gaseous SiI2 (name: diiodosilylene) was studied in binary-encounter-Bethe (BEB) theory on G0W0 levels//ωB97X-D3(BJ) (remark: not checked against measurements), where its total electron-impact ionization cross section Q$_{ion}$(70 eV) equals 14.7 Å², its total electron-impact ionization cross section Q$_{ion}$(100 eV) equals 13.2 Å², its total electron-impact ionization cross section Q$_{ion}$(200 eV) equals 9.39 Å², its total electron-impact ionization cross section Q$_{ion}$(500 eV) equals 5.06 Å² and its total electron-impact ionization cross section Q$_{ion}$(1000 eV) equals 2.96 Å².